DFT results

compound  symmetry  theory  result
orthorhombic K2UOS3  Immm  r2SCAN shifted to the HSE06 gap + spin-orbit coupling  n∞ 2.40; clamped-ion dielectric permittivity ε(∞) 5.77; 589 nm refractive index 2.54; long-wavelength birefringence 0.485; 589 nm birefringence 0.850; direct optical absorption onset E_onset at 1 μm⁻¹ 1.43 eV
trigonal RbTlPuCl6  P-31c  r2SCAN+rVV10 shifted to the HSE06 gap  n∞ 1.81; clamped-ion dielectric permittivity ε(∞) 3.26; 589 nm refractive index 1.90; long-wavelength birefringence 0.069; 589 nm birefringence 0.100; direct optical absorption onset E_onset at 1 μm⁻¹ 2.31 eV
monoclinic Bi2FeF8  C2/m  r2SCAN+U shifted to the HSE06 gap  n∞ 1.74; clamped-ion dielectric permittivity ε(∞) 3.02; 589 nm refractive index 1.77; long-wavelength birefringence 0.019; 589 nm birefringence 0.017; Abbe number Vd 33
orthorhombic LiY2MnS5  Cmc21  r2SCAN shifted to the HSE06 gap  n∞ 2.82; clamped-ion dielectric permittivity ε(∞) 7.97; 589 nm refractive index 2.81; long-wavelength birefringence 0.181; 589 nm birefringence 0.729; direct optical absorption onset E_onset at 1 μm⁻¹ 1.34 eV
monoclinic Ca5GaCl5  C2/m  r2SCAN+rVV10 shifted to the HSE06 gap  n∞ 2.56; clamped-ion dielectric permittivity ε(∞) 6.55; 589 nm refractive index 2.57; long-wavelength birefringence 0.120; 589 nm birefringence 0.303; direct optical absorption onset E_onset at 1 μm⁻¹ 1.23 eV
tetragonal Zn2SnSe4  I-42m  r2SCAN+rVV10 shifted to the HSE06 gap  n∞ 2.66; clamped-ion dielectric permittivity ε(∞) 7.05; 589 nm refractive index 3.05; long-wavelength birefringence 0.039; 589 nm birefringence 0.086; direct optical absorption onset E_onset at 1 μm⁻¹ 2.00 eV
monoclinic Li2CeS3  C2/m  r2SCAN shifted to the HSE06 gap  n∞ 2.52; clamped-ion dielectric permittivity ε(∞) 6.35; 589 nm refractive index 2.89; long-wavelength birefringence 0.115; 589 nm birefringence 0.179; direct optical absorption onset E_onset at 1 μm⁻¹ 2.45 eV
NaSn2(PO4)3  R-3c  r2SCAN shifted to the HSE06 gap  n∞ 1.59; clamped-ion dielectric permittivity ε(∞) 2.54; 589 nm refractive index 1.61; long-wavelength birefringence 0.010; 589 nm birefringence 0.009; Abbe number Vd 68
Na2CeTeO6  R-3  r2SCAN shifted to the HSE06 gap  n∞ 1.93; clamped-ion dielectric permittivity ε(∞) 3.71; 589 nm refractive index 1.98; long-wavelength birefringence 0.021; 589 nm birefringence 0.023; Abbe number Vd 21
monoclinic Pu2NBr3  C2/m  r2SCAN+rVV10 shifted to the HSE06 gap  n∞ 2.39; clamped-ion dielectric permittivity ε(∞) 5.74; 589 nm refractive index 2.15; long-wavelength birefringence 0.224; 589 nm birefringence 0.352; direct optical absorption onset E_onset at 1 μm⁻¹ 1.80 eV
SnSi2S6  C2/c  r2SCAN shifted to the HSE06 gap  n∞ 2.33; clamped-ion dielectric permittivity ε(∞) 5.41; 589 nm refractive index 2.46; long-wavelength birefringence 0.116; 589 nm birefringence 0.149; Abbe number Vd 12
half-Heusler ZrCoBi  -  r2SCAN shifted to the HSE06 gap  n∞ 4.12; clamped-ion dielectric permittivity ε(∞) 17.0; 589 nm refractive index 5.52; direct optical absorption onset E_onset at 1 μm⁻¹ 2.27 eV; theoretical energy difference ΔE (absorption onset minus band gap) 0.96 eV; direct optical absorption onset E_onset at 10 μm⁻¹ 2.32 eV